First-principles data

PBEsol gives YSc2InN4 in P4mm a conduction-band effective mass of 0.24 mₑ.
PBEsol predicts that chalcopyrite CuGaSe₂ has a lowest zone-center optical phonon frequency (negative if imaginary) of 63.28 1/cm, a mean phonon thermal conductivity κph at a temperature of 300 K of 9.688 W/(m K), a κph(300 K) perpendicular to the c axis of 9.472 W/(m K), a lattice thermal conductivity parallel to c (300 K) of 10.12 W/(m K) and a mean κ_lat of the monoisotopic crystal at room temperature of 9.801 W/(m K).
rMS-RPBEl gives KAgC₂ in P4/mmm (biaxially strained by -2.25% in the (110) plane) an atomic volume of 25.5 Å³/atom.
PBEsol gives TaTiW in Imma a mean density of states in a window of roughly ±0.2 eV centred on EF of 0.968 states/eV per atom, an isotropic shear modulus μ (Hill approximation) of 66.77 GPa, a polycrystalline Young's modulus (Hill) of 181.2 GPa, an unscreened plasma energy averaged over polarisation directions of 3.782 eV, a bulk resistivity × MFP, directional mean of 10.60 10⁻¹⁶ Ω m² and a Poisson's ratio (Voigt–Reuss–Hill average) of 0.357.
DD-PBE0 gives wurtzite ZnO (-3% biaxial (101̄0) strain at constant perpendicular cell length) a calculated bandgap of 3.11 eV. As measured, unstrained ZnO (P63mc) has a band gap of 3.3 eV (298 K).
MACE-MPA-0 (machine-learned potential) predicts that Ta₃W₂Mo in Cmm2 has an isotropic shear modulus μ (Hill approximation) of 88.36 GPa, a polycrystalline Young's modulus (Hill) of 239.8 GPa, a Poisson's ratio (Voigt–Reuss–Hill average) of 0.357, a longitudinal acoustic velocity (polycrystalline average) of 4.926 km s⁻¹, a S-wave velocity of the polycrystalline material of 2.324 km s⁻¹ and a Debye temperature from elastic constants of 302.6 K.
WC gives Zn2Sn2Bi3As in C2 (remark: doubtful: it includes the strain energy of another functional's geometry) a formation energy per atom of 0.05 eV per atom.
r2SCAN gives Rb₂NaInF₆ in I4/m (+3.6% biaxial (110) strain at constant perpendicular cell length) (remark: doubtful) a lowest zone-center optical phonon frequency (negative if imaginary) of 25.42 1/cm, an ε∞ (isotropic average) of 2.037 and a directionally averaged long-wavelength refractive index of 1.427.
LDA predicts that NaRa₂O₆Cl in Fm3̄m has a calculated smallest direct gap of 0.580 eV.
r2SCAN predicts that CaAgRhH₆ in F4̄3m (ε_[001] = +1.5%, uniaxial) has a calculated smallest direct gap of 3.484 eV.
LDA (VWN) predicts that Nb₉Fe₂Ru in C2/m (+2% biaxial (001) strain at constant perpendicular cell length) has a mean density of states in a window of roughly ±0.4 eV centred on EF of 0.886 states/eV per atom.
r2SCAN gives hexagonal HfB₂ (biaxially strained by +2.25% in the (101̄0) plane) a unit-cell edge length c of 3.559 Å, a calculated density of 10.79 g cm⁻³, a mean nearest-neighbour distance of 2.041 Å, a min. Hf–1NN distance of 2.532 Å, a d_max from Hf to its first coordination shell of 2.558 Å and an ε⊥ (normal to the (101̄0) plane) of -0.624 %. In experiments on unstrained HfB2 (AlB2 type, P6/mmm), a = 3.139, c = 3.473 Å. In experiments on unstrained HfB2 (P6/mmm), the density is 11.19 g/cm³.
HSE06+D3(BJ) gives ZrSn3S7Se in P3m1 a calculated smallest direct gap of 1.824 eV, a mh* (harmonic average over directions) of 0.550 mₑ, an isotropic shear modulus μ (Hill approximation) of 28.20 GPa, a polycrystalline Young's modulus (Hill) of 69.50 GPa, an elastic modulus C11 of 144.1 GPa and an elastic modulus C12 of 35.68 GPa.
r2SCAN gives NbNi₂Cu in P4/mmm a calculated bandgap of 0.00 eV.
r²SCANh gives Rb₂CaMgSb₂ in P4̄m2 a calculated smallest direct gap of 2.084 eV.
GW (G0W0@PBE) predicts that HgSb₂Se₂Cl₂ in C2/m (biaxially strained by +1.6% in the (001) plane) has a calculated smallest direct gap of 1.735 eV.